BaAg2BSe4 (space group I-42m), (100) surface, 6.8 Å film; HSE06 hybrid DFT; work function φ 5.41 eV
Zr2Ta3C5 (space group C2/m); GGA-PBEsol; electronic density of states near the Fermi level (within about 0.4 eV) 0.277 states/eV per atom